Q: What does DFT (r2SCAN) give for tetragonal TiFe₃Cd₂ (P4/mmm) (remark: doubtful)?
A: The enthalpy of formation is 0.2 eV/atom.